Crystal  Symmetry  Case  Method  Remark  Result
TiO$_2$ in the rutile structure with Ba on 1 of the Ti sites and 1 O site left vacant in 8 formula units  -  space group Cm, lowest-energy configuration sampled, fully relaxed at zero pressure  r2SCAN+rVV10  not checked against measurements; the rutile cell is partly reconstructed  fractional contribution of oxygen to the valence band edge 0.95; normalized projection of the CBM onto Ti atoms 0.93; normalized projection of the CBM onto O atoms 0.07
bare W(110)  -  reaction [C5H4N]* + Hf(NEtMe)4 → NEtMe* + [C5H4N]Hf(NEtMe)3* (Hf(NEtMe)4 = tetrakis(ethylmethylamido)hafnium) at a full inhibitor layer of pyridine (bound by pyridine → C5H4N* + ½ H2; 4.7 per nm²), 1.48 nm² cell, gas at 10 Pa  transition-state theory on r2SCAN+rVV10  not checked against measurements; a structure isn't fully relaxed; from a constrained structure, not a true saddle; the final products' energy is unknown; with estimated vibrations  log₁₀ of the net reaction rate per surface site (s⁻¹) at 150 °C, side reactions ignored -70.3; log₁₀ of the net reaction rate per surface site (s⁻¹) at 250 °C, side reactions ignored -58.3; log₁₀ of the net reaction rate per surface site (s⁻¹) at 350 °C, side reactions ignored -50.1
θ-tantalum nitride  -  nearest-neighbor V$_\text{Ta}$–Si$_\text{Ta}$ pair, in the lowest-energy configuration along its migration path  r2SCAN meta-GGA  not checked against measurements  relaxation volume -4.6 Å3; m$_{loc}$ (solute) 0.0 μB; difference in total spin moment between the defective and perfect supercells, M(defect) − M(perfect) 1.1 μB
m-HfO$_2$ (space group P21/c) with substitutional Sc at 3.12% of cation sites and F at 1.56% of anion sites  -  stress-free, Hf$_{31}$ScO$_{63}$F SQS supercell, one configuration  r2SCAN+rVV10  -  average Born effective charge of Sc 3.94 e; average Born effective charge of Hf 5.12 e; average Born effective charge of O -2.56 e; average Born effective charge of F -1.51 e
gas-phase electron-impact dissociative ionization e + SiClBr → SiBr⁺ + Cl + 2e  -  -  B2GP-PLYP-D3(BJ)//ωB97X-D3(BJ)  not checked against measurements  thermochemical threshold at 0 K 11.56 eV
Hf5Pd9P7  Amm2  r2SCAN structure, axes a < c < b  r2SCAN + spin-orbit coupling  -  average carrier speed at the Fermi level 2.48 ×10⁵ m/s
non-crystalline InGaZnO$_4$  -  In atom (bonded to 6 O; 3.48 Å from the defect) at an O vacancy (charge 0; the missing O was bonded to 2 Ga and 1 Zn; nearest metals Ga at 1.4 Å, Ga at 1.5 Å, Zn at 2.8 Å, In at 2.9 Å and In at 3.4 Å)  HSE06 on r2SCAN geometries  such values missed their lab check, which had only other elements; a learned potential made the glass; includes a lasting rearrangement of the glass  indium-115 quadrupolar coupling C_Q -350 MHz
gaseous Ta(allyl)Cl4  -  name: (allyl)tetrachlorotantalum  ωB97M-V//ωB97X-D3(BJ)  -  C 2p contribution to the orbital from which the electron is removed in vertical ionisation 60 %; Cl 3p contribution to the orbital from which the electron is removed in vertical ionisation 22 %; Ta 5d contribution to the orbital from which the electron is removed in vertical ionisation 13 %; root-mean-square (RMS) radius of the orbital from which the electron is removed in vertical ionization 2.1 Å
clean (2 × 1) Si(001) surface  -  band of the Sn-H stretch of SnH3 bonded to Si (the lower in wavenumber of 2 such; one mode per cell) at the reacting site after the step SnH4(g) → SnH3* + H* (at the two atoms of one dimer (bare Si and bare Si)), lateral cell size 2.4 nm²  GGA-PBEsol  not checked against measurements; the product may have lower forms  I$_{IR}$ per cell (E ⊥ surface) 0.2 km/mol
amorphous Al2O3 with 7.2 OH per nm²  -  reaction Ru(PhEt)(Et-chd) → Ru(PhEt)* + Et-chd (Ru(PhEt)(Et-chd) = (1-ethyl-1,4-cyclohexadiene)(ethylbenzene)ruthenium), 1.11 nm² cell  rev-vdW-DF2//r2SCAN+rVV10  r2SCAN+rVV10 missed its lab check on barriers; a lower path may exist; from a constrained structure, not a true saddle; one patch of a glass that a learned potential made; the slab has a lower form  activation energy from the adsorbed state 2.54 eV; transition-state energy relative to the separated reactants 1.48 eV
glassy Hf$_2$Si$_2$O$_5$N$_2$  -  reaction Hf-O + H2O → Hf-OH + H-O of one molecule with one Hf-O bond, on average for 3 bonds taken as representative  PBE0-D3(BJ) on r2SCAN+rVV10 geometries  barely checked against measurements; a learned potential made the glass; probably about 0.2 eV too low, to judge by coupled cluster on molecules; the search is unsure in glasses with a metal; many such bonds gave no path; at some sites the attacked bond doesn't fully break; a higher saddle may lie on the way; at some sites a higher saddle may lie on the way  energy of the activated complex relative to the free gas and the bare glass 1.09 eV
gas-phase dissociative ionization e⁻ + GaMeCl2 → GaCl2 + CH3⁺ + 2 e⁻  -  -  PBE0-D3(BJ)//ωB97X-D3(BJ)  not checked against measurements  thermochemical threshold at 0 K 13.11 eV
LaMg$_2$Ni  Cmcm, #63  at the r2SCAN equilibrium geometry, lattice constants ordered a < c < b  r2SCAN meta-GGA  -  G/A (ballistic) across (001) 0.356 ×10¹⁵ S/m²; G/A (ballistic) across (100) 0.490 ×10¹⁵ S/m²; G/A (ballistic) across (010) 0.251 ×10¹⁵ S/m²; G/A (ballistic) across (110) 0.464 ×10¹⁵ S/m²; G/A (ballistic) across (101) 0.468 ×10¹⁵ S/m²; G/A (ballistic) across (011) 0.327 ×10¹⁵ S/m²
Ti_6 cluster on the clean TiN(100) surface  -  adsorption only, no surface reaction  RPBE  the same calculation in r2SCAN+rVV10 missed its lab check; a larger cell may hold a lower, longer shape; its magnetic state differs between methods  energy of the heaped or upright form less the flat-lying form 0.89 eV
bare W(110) versus amorphous Si3N4 with 4.3 NH2 and 4.3 NH per nm²  -  initial uptake of tricarbonyl(cycloheptatriene)molybdenum after the inhibitor bis(dimethylamino)dimethylsilane (100 Pa; a layer with a one-molecule gap in each cell wherever it stays), precursor at 10 Pa  transition-state theory on rev-vdW-DF2//r2SCAN+rVV10 (no better than guessing on published processes)  this method missed its lab check on sticking probabilities; first steps on ideal surfaces, not a film's selectivity; one patch of a glass that a learned potential made; the slab has a lower form; this approach missed its lab check on selectivity; uptake on W(110) may be too high  lg of the substrate-to-substrate uptake rate ratio, W(110) divided by Si$_3$N$_4$, T = 150 °C 15.4; lg of the substrate-to-substrate uptake rate ratio, W(110) divided by Si$_3$N$_4$, T = 250 °C 13.5; lg of the substrate-to-substrate uptake rate ratio, W(110) divided by Si$_3$N$_4$, T = 350 °C 12.2
aqueous cleavage of the Si-O bond of Si(CH3)-O at a corner of the cage Si4O6, whose other corners bear H (a cluster model of a low-k organosilicate) by H3PO4  -  explicit solvation by 3 further H2O, 1 mol dm⁻³ etchant, by an associative mechanism  ωB97M-V/SMD//B3LYP-D4  this method missed its lab check  ΔG$_{RC}$ relative to isolated reactants (T = 25 °C) 30.9 kJ mol⁻¹; free energy of the adduct intermediate relative to the isolated reactants at 25 °C 67.1 kJ mol⁻¹; G(TS2) − ΣG(isolated reactants) for Si–O bond breaking with 2 H transfers at 25 °C 71.8 kJ mol⁻¹; relative free energy of the product complex (PC) at 25 °C, with the sum of the isolated reactants set to zero -43.7 kJ mol⁻¹